[PET-OMat-S (machine-learned potential)] monoclinic Ce3ZrO8 (C2/c), +1.2% biaxial strain in the (010) plane: strain energy = 3.852 meV atom⁻¹, direction-averaged in-plane stress σip (positive for tension) = 3.767 GPa
[MACE-MPA-0 (machine-learned potential)] orthorhombic ordered In0.8Ga0.2P0.4As0.6 (Imm2), +3% biaxial strain in the (100) plane: strain energy = 16.18 meV atom⁻¹, direction-averaged in-plane stress σip (positive for tension) = 3.086 GPa
[PET-OMat-S (machine-learned potential)] rhombohedral GdInN2 (R-3m), +1% biaxial strain in the (0001) plane: strain energy = 2.707 meV atom⁻¹, direction-averaged in-plane stress σip (positive for tension) = 3.009 GPa
[SevenNet-l3i5 (machine-learned potential)] wurtzite InAs (P6_3mc), +1.2% biaxial strain in the (11-20) plane: strain energy = 2.254 meV atom⁻¹, direction-averaged in-plane stress σip (positive for tension) = 1.014 GPa
[DFT-PBEsol] trigonal ordered Ge0.375Si0.625 (P3m1), -0.5% biaxial strain in the (0001) plane: strain energy = 0.735 meV atom⁻¹, direction-averaged in-plane stress σip (positive for tension) = -1.080 GPa
[PBE+D3(BJ)] monoclinic Al2PCl2Br (P2/m), +1.5% shear strain between [001] and [010]: strain energy = 0.158 meV atom⁻¹
[PET-OMat-S (machine-learned potential)] orthorhombic Si4C3Ge (Amm2), +1% uniaxial strain along [001]: strain energy = 0.893 meV atom⁻¹, σ_uniaxial (tensile > 0) = 2.188 GPa
[PBE+D3(BJ)] hexagonal Li6PBi (P-6m2), +1.5% biaxial strain in the (0001) plane: strain energy = 2.453 meV atom⁻¹, direction-averaged in-plane stress σip (positive for tension) = 1.529 GPa
[DFT-PBEsol] stannite Cu2CdGeSe4 (I-42m), -2.4% biaxial strain in the (001) plane: strain energy = 6.029 meV atom⁻¹
[DFT-PBEsol] K3TaNb2O9 (Cmmm), -1% uniaxial strain along [010]: strain energy = 1.180 meV atom⁻¹, σ_uniaxial (tensile > 0) = -2.772 GPa
[DFT-PBE] t-ZrO2, -1.5% biaxial strain in the (110) plane: strain energy = 6.590 meV atom⁻¹, direction-averaged in-plane stress σip (positive for tension) = -5.953 GPa
[PET-OMAD-S (machine-learned potential)] hexagonal Ti3V2Si3 (P6_3/mcm), -1% biaxial strain in the (10-10) plane: strain energy = 2.714 meV atom⁻¹, direction-averaged in-plane stress σip (positive for tension) = -3.110 GPa